With HSE06, we obtain for marcasite-type RuAs2 (Pnnm) a calculated band gap of 1.04 eV. As measured, it has a band gap of 0.8 eV.
With PBE0, we obtain for CdTiSi2O7 (C2) a calculated band gap of 5.23 eV.
Calculations on Mg2InPO2 (I4/mmm) with PBE yield a calculated band gap of 0.00 eV.
With HSE06, we obtain for Ge3Si5 (P3m1) (-1% (0001) biaxial strain) a calculated band gap of 0.82 eV.
Calculations on Hf4Co7Ge6 (Im-3m) (sheared by +4.5% between the [110] and [001] axes) with PBEsol yield a calculated band gap of 0.00 eV.
With r2SCANh, we obtain for NbAsO5 (niobium oxide arsenate) (Cc) a calculated band gap of 3.20 eV.
With PBEsol, we obtain for Na2Cu4S3 (C2/m) (+2.4% (010) biaxial strain) a calculated band gap of 0.00 eV.
Calculations on GaAlC (F-43m) with PBE yield a calculated band gap of 0.00 eV.